[PBEsol on HSE06 geometries] monoclinic HfO2 [P21/c], Ba on Hf's site next to Ba on Hf's site, charge -1, spin 1/2, about C1 symmetry, nucleus: Ba with 10 O at 2.32 to 3.31 Å, part of the defect, 2.45 Å from the atom with the most spin (remark: this charge is never the stable one): ¹³⁷Ba quadrupole coupling constant C_Q = -108 MHz, Voronoi spin population of the atom = 0.025 electrons